Calculations on Pb incorporated on the Si sublattice (site 1 of 9) in SnGe6Si9 (space group Pm) (1 in 18) with DFT (PBEsol) yield a calculated E_LUMO − E_HOMO of 0.000 eV.
Calculations on Cd incorporated on the Tl sublattice in palladium thallium selenide (Pd2TlSe3) (space group P-3m1) (1 in 6) with hybrid DFT (HSE06) yield a calculated E_LUMO − E_HOMO of 0.000 eV.
With r2SCAN+rVV10, we obtain for a neutral W-on-Mn antisite in Ca2MnWO6 (space group P21/c) (40-atom cell) (remark: not the ground state) a calculated E_LUMO − E_HOMO of 0.000 eV.
With DFT (PBEsol), we obtain for a neutral Bi vacancy (site 4 of 4) in cadmium gallium bismuth sulfide (CdGa4Bi4S) (space group Cm) (30-atom cell) a calculated E_LUMO − E_HOMO of 0.000 eV.
Calculations on Ba substituting for W in hexagonal WSi2 (space group P6222) (1 in 9) with BEEF-vdW yield a calculated E_LUMO − E_HOMO of 0.000 eV.
Calculations on Cl incorporated on the O sublattice (site 2 of 4) in VP2O7 (space group P1) (1 in 28) with optB88-vdW yield a calculated E_LUMO − E_HOMO of 0.390 eV.
With r2SCANh, we obtain for F incorporated on the O sublattice (site 7 of 8) in SiO2 (space group P1) (1 in 16) a calculated E_LUMO − E_HOMO of 3.275 eV, a total spin moment per cell of 1 Bohr magnetons and a largest on-site spin moment of 0.307 Bohr magnetons.
Calculations on Ti2Sn2S5Se3 (space group Cm) with optPBE-vdW yield a calculated E_LUMO − E_HOMO of 0.127 eV.
With hybrid DFT (HSE06), we obtain for Br substituting for Se (site 1 of 2) in Pb2SeTe (space group P4/mmm) (1 in 6) a calculated E_LUMO − E_HOMO of 0.000 eV.
With hybrid DFT (HSE06), we obtain for Fe substituting for Al in AgAlTe2 (space group I-42d) (1 in 8) a calculated E_LUMO − E_HOMO of 1.113 eV, a total spin moment per cell of 5 Bohr magnetons and a largest on-site spin moment of 3.844 Bohr magnetons.
With vdW-DF-cx, we obtain for a neutral Ir-on-Te antisite defect in IrAsTe (space group Pmn21) (24-atom cell) (remark: doubtful: the moment doesn't fit the electron count, so bands are partly filled on this k-mesh) a calculated E_LUMO − E_HOMO of 0.000 eV.
With DD-r2SCANH, we obtain for Pb incorporated on the Ag sublattice in rubidium silver zinc selenide (RbAgZnSe2) (space group C2/m) (1 in 6) a calculated E_LUMO − E_HOMO of 1.669 eV, a total spin moment per cell of 1 Bohr magnetons and a largest on-site spin moment of 0.269 Bohr magnetons.
Calculations on Pt substituting for Zn (site 2 of 2) in ZnAs2 (space group P21/c) (1 in 8) with DFT (LDA) yield a calculated E_LUMO − E_HOMO of 0.000 eV.
With DFT (r2SCAN), we obtain for Ga substituting for Pb (site 2 of 3) in Pb4SeTe3 (space group Pmmm) (1 in 16) a calculated E_LUMO − E_HOMO of 0.000 eV and a calculated largest energy gap near the Fermi level of 0.288 eV.
Calculations on 1T-TiS2 with r2SCAN+D3(BJ) yield a calculated E_LUMO − E_HOMO of 0.121 eV.
With DFT (PBEsol), we obtain for Sb incorporated on the Se sublattice (site 1 of 2) in Pb7S2Se3Te2 (space group P-1) (1 in 6) a calculated E_LUMO − E_HOMO of 0.000 eV.
With BEEF-vdW, we obtain for MgHg3Se2Te2 (space group Pmm2) a calculated E_LUMO − E_HOMO of 0.069 eV.
Calculations on MgZr3O (space group Pm-3m) with hybrid DFT (HSE06) yield a calculated E_LUMO − E_HOMO of 0.000 eV.
With hybrid DFT (HSE06), we obtain for Se substituting for Cu in CuSiO3 (space group Pmma) (1 in 8) (remark: not the ground state) a calculated E_LUMO − E_HOMO of 2.486 eV, a total spin moment per cell of 7 Bohr magnetons and a largest on-site spin moment of 0.789 Bohr magnetons.
Calculations on Cu2InGaSe4 (space group I-42m) with DFT (PBEsol) yield a calculated E_LUMO − E_HOMO of 0.000 eV.
Calculations on I substituting for S (site 2 of 3) in Li3PS4 (space group Pmn21) (1 in 16) with GW (G0W0@r2SCAN) yield a calculated E_LUMO − E_HOMO of 2.100 eV.
Calculations on Sb substituting for Te in Cs6OTe2 (space group P-3) (1 in 6) with DD-RSH-CAM yield a calculated E_LUMO − E_HOMO of 1.633 eV and a largest on-site spin moment of 0.477 Bohr magnetons.
With DFT (PBEsol), we obtain for Se substituting for Sb (site 6 of 8) in In3GaSb4 (space group Cm) (1 in 24) a calculated E_LUMO − E_HOMO of 0.000 eV.
Calculations on a neutral Mg self-interstitial in Rb-Mg-Bi compound RbMg4Bi3 (space group P4/mmm) (32-atom cell) with optB86b-vdW yield a calculated E_LUMO − E_HOMO of 0.000 eV.
With revTPSS, we obtain for S substituting for As in In4P2AsSb (space group I-42m) (1 in 4) a calculated E_LUMO − E_HOMO of 0.000 eV.
Calculations on a neutral As-on-Ir antisite defect in lanthanum iridium arsenide (LaIrAs2) (space group R-3m) (32-atom cell) with DFT (PBEsol) yield a calculated E_LUMO − E_HOMO of 0.000 eV.
With hybrid DFT (HSE06), we obtain for a neutral As-on-Ta antisite defect (next to 4 As, 1 Nb, 4 P and 2 Ta) in Ta2Nb2As5P3 (space group Cm) (36-atom cell) a calculated E_LUMO − E_HOMO of 0.000 eV.
Calculations on Pt incorporated on the Ni sublattice (site 2 of 2) in kagome-staircase Ni3V2O8 (1 in 6) with GW (G0W0@r2SCAN) yield a calculated E_LUMO − E_HOMO of 1.585 eV.
Calculations on Cl incorporated on the Se sublattice (site 2 of 4) in Cd5Hg3S4Se4 (space group R3m) (1 in 12) with DFT (PBEsol) (remark: doubtful: it relaxed to a cell whose proportions differ from the given one's by over 8%) yield a calculated E_LUMO − E_HOMO of 0.000 eV.
Calculations on Cl incorporated on the S sublattice (next to 3 Sn) in HfSnSSe3 (space group P3m1) (1 in 6) with vdW-DF3-opt2 yield a calculated E_LUMO − E_HOMO of 0.000 eV.
Calculations on Ge incorporated on the Sn sublattice in K-Cd-Sn compound K2CdSn (space group Cmcm) (1 in 8) with DFT (r2SCAN) yield a calculated E_LUMO − E_HOMO of 0.166 eV.
With B3LYP, we obtain for In8PAs3Sb4 (space group Pm) a calculated E_LUMO − E_HOMO of 0.195 eV.